First-principles data

We ran r2SCAN+rVV10 with HSE06 band edges on the cubic TiN(100)/tetragonal CaO$_{2}$(001) interface (remark: this method failed a lab check: a barrier's change between two metals on one substrate) and found that its barrier height Φ$_{Bn}$ is 1.45 eV and its barrier height Φ$_{Bp}$ is 3.66 eV.
We ran r2SCAN+rVV10 with HSE06 band edges on the TaN(11$\bar{2}$0) [P$\bar{6}$2m]/cubic CuI(100) interface (remark: this method failed a lab check: a barrier's change between two metals on one substrate) and found that its barrier height Φ$_{Bn}$ is 1.96 eV and its barrier height Φ$_{Bp}$ is 0.591 eV.
We ran r2SCAN+rVV10 with HSE06 band edges on Ru(0001) deposited on ThO$_{2}$(110) and found that its barrier height Φ$_{Bn}$ is 3.18 eV.
When the hexagonal Hf(0001)/tetragonal WO$_{3}$(001) interface is calculated with r2SCAN+rVV10 with HSE06 band edges (remark: this method failed a lab check: a barrier's change between two metals on one substrate), the barrier height Φ$_{Bn}$ is -0.917 eV and the barrier height Φ$_{Bp}$ is 2.58 eV.
We ran r2SCAN+rVV10 with HSE06 band edges on the As(01$\bar{1}$2)–single-layer SnSe$_{2}$ interface (remark: this method failed a lab check: a barrier's change between two contacts, against spectra) and found that its barrier height Φ$_{Bn}$ is 0.150 eV and its barrier height Φ$_{Bp}$ is 1.29 eV.
We ran r2SCAN with HSE06 band edges on the InGaP$_{2}$(110)–Sr interface (remark: this method failed a lab check: a barrier's change between two contacts on one III–V crystal; this method failed a lab check: a barrier's change between two nitrides or other such compounds on Si or Ge) and found that its barrier height Φ$_{Bn}$ is 0.654 eV and its barrier height Φ$_{Bp}$ is 1.08 eV.
When the monoclinic CuAl(10$\bar{1}$)/cubic KMgF$_{3}$(100) interface, lattice match 2 is calculated with r2SCAN+rVV10 with HSE06 band edges (remark: this method failed a lab check: a barrier's change between two metals on one substrate), the barrier height Φ$_{Bn}$ is 2.73 eV and the barrier height Φ$_{Bp}$ is 7.07 eV.
We ran r2SCAN+rVV10 with HSE06 band edges on the cubic CoGa(110)/rhombohedral InGaZnO$_{4}$(11$\bar{2}$0) interface (remark: this method failed a lab check: a barrier's change between two metals on one substrate) and found that its barrier height Φ$_{Bn}$ is 0.363 eV and its barrier height Φ$_{Bp}$ is 2.62 eV.
We ran r2SCAN+rVV10 with HSE06 band edges on R-3m Bi(0001) on I4/mmm Ca4P2O(101) (remark: this method failed a lab check: a barrier's change between two metals on one substrate) and found that its barrier height Φ$_{Bn}$ is 1.11 eV and its barrier height Φ$_{Bp}$ is 0.927 eV.
When the cubic NiAl(110)/hexagonal K$_{3}$P(10$\bar{1}$0) interface is calculated with r2SCAN+rVV10 with HSE06 band edges (remark: this method failed a lab check: a barrier's change between two metals on one substrate), the barrier height Φ$_{Bn}$ is 0.469 eV and the barrier height Φ$_{Bp}$ is 0.404 eV.
When the cubic Ag(111)/cubic ZrO$_{2}$(110) interface, lattice match 2 is calculated with r2SCAN+rVV10 with HSE06 band edges (remark: this method failed a lab check: a barrier's change between two metals on one substrate), the barrier height Φ$_{Bn}$ is 1.90 eV and the barrier height Φ$_{Bp}$ is 3.10 eV.
We ran r2SCAN+rVV10 with HSE06 band edges on the cubic Nb$_{3}$Ge(110)/cubic BN(110) interface (remark: this method failed a lab check: a barrier's change between two metals on one substrate) and found that its barrier height Φ$_{Bn}$ is 2.99 eV and its barrier height Φ$_{Bp}$ is 2.80 eV.
When Im-3m Mo(110) on R-3m RbNdO2(10-14), fit 2 is calculated with r2SCAN+rVV10 with HSE06 band edges (remark: this method failed a lab check: a barrier's change between two metals on one substrate; 4f levels left out), the barrier height Φ$_{Bn}$ is 0.965 eV and the barrier height Φ$_{Bp}$ is 3.82 eV.
We ran r2SCAN with HSE06 band edges on the AlGaSb$_{2}$(110)–Zn interface (remark: this method failed a lab check: a barrier's change between two contacts on one III–V crystal; this method failed a lab check: a barrier's change between two nitrides or other such compounds on Si or Ge) and found that its barrier height Φ$_{Bn}$ is 0.502 eV and its barrier height Φ$_{Bp}$ is 0.346 eV.
When Pm-3m TmMg(100) on F-43m NbFeSb(100) is calculated with r2SCAN+rVV10 with HSE06 band edges (remark: this method failed a lab check: a barrier's change between two metals on one substrate; 4f levels left out), the barrier height Φ$_{Bn}$ is 0.402 eV and the barrier height Φ$_{Bp}$ is 0.854 eV.
When Fm-3m Pt(111) on P63/mmc Li3As(0001) is calculated with r2SCAN+rVV10 with HSE06 band edges (remark: this method failed a lab check: a barrier's change between two metals on one substrate), the barrier height Φ$_{Bn}$ is -0.0308 eV and the barrier height Φ$_{Bp}$ is 1.11 eV.